Simulation summary

According to r2SCAN+U and HSE06, MnLi₃O₄ (Pmn2₁) (remark: signs depend on the cell's orientation) has a piezoelectric constant d15 of 5.1 pC/N, a piezoelectric constant d24 of 5.9 pC/N, a piezoelectric constant d31 of 5.9 pC/N, a piezoelectric constant d32 of 4.8 pC/N and a piezoelectric constant d33 of -12.1 pC/N.
According to r2SCAN, Y₁₁La₅O₂₄ (P1) (remark: signs depend on the cell's orientation) has a piezoelectric constant d21 of 0.1 pC/N, a piezoelectric constant d22 of -0.2 pC/N, a piezoelectric constant d23 of -0.4 pC/N, a piezoelectric constant d24 of 0.5 pC/N, a piezoelectric constant d25 of 0.1 pC/N and a piezoelectric constant d26 of -0.3 pC/N.
At the r2SCAN level, ordered BaHf₀.₅Ti₀.₅O₃ (P4mm) (remark: signs depend on the cell's orientation) shows a piezoelectric constant d15 of 7.8 pC/N, a piezoelectric constant d31 of -1.7 pC/N and a piezoelectric constant d33 of 9.9 pC/N.
At the r2SCAN+U and HSE06 level, Cr₂ScYO₆ (R3) (remark: signs depend on the cell's orientation) shows a piezoelectric constant d11 of -1.9 pC/N, a piezoelectric constant d14 of 0.3 pC/N, a piezoelectric constant d15 of -1.5 pC/N, a piezoelectric constant d22 of 1.9 pC/N, a piezoelectric constant d31 of 2.6 pC/N and a piezoelectric constant d33 of -13.2 pC/N.
According to r2SCAN, Hf₂P₂O₁₂S (Cc) (remark: signs depend on the cell's orientation) has a piezoelectric constant d31 of 0.0 pC/N, a piezoelectric constant d32 of 0.0 pC/N, a piezoelectric constant d33 of -0.1 pC/N and a piezoelectric constant d35 of 1.5 pC/N.
According to r2SCAN+rVV10 and r2SCAN, ordered Ba₀.₅Sr₀.₅Se₀.₅S₀.₅ (R3m) (remark: signs depend on the cell's orientation) has a piezoelectric constant d15 of 0.6 pC/N, a piezoelectric constant d22 of -0.4 pC/N, a piezoelectric constant d31 of 0.5 pC/N and a piezoelectric constant d33 of -0.5 pC/N.
At the r2SCAN+rVV10 and r2SCAN level, Bi₂Te₃ (R3m) (remark: signs depend on the cell's orientation) shows a piezoelectric constant d15 of 15.1 pC/N, a piezoelectric constant d22 of -2.5 pC/N, a piezoelectric constant d31 of -0.2 pC/N and a piezoelectric constant d33 of 5.0 pC/N.
At the r2SCAN level, ScBa₂O₃F (I4mm) (remark: signs depend on the cell's orientation) shows a piezoelectric constant d15 of -3.3 pC/N, a piezoelectric constant d31 of 3.0 pC/N and a piezoelectric constant d33 of -11.2 pC/N.